ωB97X-D3(BJ) run on activated complex in the gas-phase abstraction reaction of MoOCl4 with atomic hydrogen that yields MoOCl3 and HCl, doublet PES finished: Mo-Cl distance (breaking bond) = 2.27 Å, Mo-Cl Mayer bond order (breaking bond) = 1.07, H-Cl distance (forming bond) = 2.54 Å, H-Cl Mayer bond order (forming bond) = 0.03
transition-state theory on rev-vdW-DF2//r2SCAN+rVV10 run on H-terminated Si(001)-(2×1) except at the reaction site, reaction NH3(g) → NH2* + H* (dissociative adsorption) at the two atoms of one dimer (bare Ge and bare Ge), slab model with a 2.36 nm² lateral cell (remark: r2SCAN+rVV10 missed its lab check on barriers) finished: log10 of the rate constant of crossing the barrier in s⁻¹ (from the adsorbed state, 800 °C) = 7.1, log10 of the rate constant of crossing the barrier in s⁻¹ (from the adsorbed state, 1000 °C) = 7.9